First-principles data

[DFT (r2SCAN)] cubic AuFe3N (Pm-3m, No. 221): mean Bader charge on iron atoms = 0.84 e, mean Bader charge on gold atoms = -0.96 e, mean Bader charge on nitrogen atoms = -1.55 e
[r²SCAN+rVV10] rhombohedral NbSeTe (R3m, No. 160): mean Bader charge on niobium atoms = 1.36 e, mean Bader charge on tellurium atoms = -0.54 e, mean Bader charge on selenium atoms = -0.82 e
[DFT (r2SCAN)] Mn3Al2Si3 (P-1): mean Bader charge on manganese atoms = -0.65 e, mean Bader charge on aluminum atoms = 1.72 e, mean Bader charge on silicon atoms = -0.49 e
[DFT (r2SCAN)] orthorhombic LiO4PRb2 (Cmc21, No. 36): mean Bader charge on rubidium atoms = 0.87 e, mean Bader charge on lithium atoms = 0.89 e, mean Bader charge on phosphorus atoms = 3.84 e, mean Bader charge on oxygen atoms = -1.62 e
[DFT (r2SCAN)] tetragonal As2CsFe2 (I4/mmm, No. 139): mean Bader charge on cesium atoms = 0.75 e, mean Bader charge on iron atoms = 0.59 e, mean Bader charge on arsenic atoms = -0.97 e
[DFT (r2SCAN)] orthorhombic AlAu5Zn2 (Pbam, No. 55): mean Bader charge on gold atoms = -0.67 e, mean Bader charge on zinc atoms = 0.66 e, mean Bader charge on aluminum atoms = 2.02 e
[DFT (r2SCAN)] monoclinic PdSbSi (P21/c, No. 14): mean Bader charge on palladium atoms = -0.72 e, mean Bader charge on silicon atoms = 0.52 e, mean Bader charge on antimony atoms = 0.20 e
[DFT (r2SCAN)] tetragonal Ir3ScZr2 (P4/mmm, No. 123): mean Bader charge on scandium atoms = 1.63 e, mean Bader charge on zirconium atoms = 1.74 e, mean Bader charge on iridium atoms = -1.70 e
[DFT (r2SCAN)] tetragonal AgMnSc2 (P4/mmm, No. 123): mean Bader charge on scandium atoms = 1.40 e, mean Bader charge on manganese atoms = -1.25 e, mean Bader charge on silver atoms = -1.54 e
[r²SCAN+rVV10] triclinic C12H10F13IN2S (P-1, No. 2): mean Bader charge on carbon atoms = 0.86 e, mean Bader charge on hydrogen atoms = 0.14 e, mean Bader charge on nitrogen atoms = -1.32 e, mean Bader charge on sulfur atoms = 0.26 e, mean Bader charge on iodine atoms = -0.70 e, mean Bader charge on fluorine atoms = -0.66 e
[DFT (r2SCAN)] cubic HfMg2Pt (F-43m, No. 216): mean Bader charge on magnesium atoms = 1.50 e, mean Bader charge on hafnium atoms = 1.11 e, mean Bader charge on platinum atoms = -4.11 e
[DFT (r2SCAN)] monoclinic Al2As3Ga (Cc, No. 9): mean Bader charge on gallium atoms = 0.78 e, mean Bader charge on aluminum atoms = 2.08 e, mean Bader charge on arsenic atoms = -1.65 e
[DFT (r2SCAN)] hexagonal AlGa3Zn3 (P63/m, No. 176): mean Bader charge on zinc atoms = -0.01 e, mean Bader charge on gallium atoms = -0.22 e, mean Bader charge on aluminum atoms = 0.67 e
[DFT (r2SCAN)] orthorhombic Ge4Pt4Y3 (Immm, No. 71): mean Bader charge on yttrium atoms = 1.75 e, mean Bader charge on platinum atoms = -1.04 e, mean Bader charge on germanium atoms = -0.27 e
[DFT (r2SCAN)] orthorhombic CaZn4 (Cmcm, No. 63): mean Bader charge on calcium atoms = 1.41 e, mean Bader charge on zinc atoms = -0.35 e
[DFT (r2SCAN)] RbAsClF3 (P-1): mean Bader charge on rubidium atoms = 0.91 e, mean Bader charge on arsenic atoms = 1.98 e, mean Bader charge on chlorine atoms = -0.72 e, mean Bader charge on fluorine atoms = -0.72 e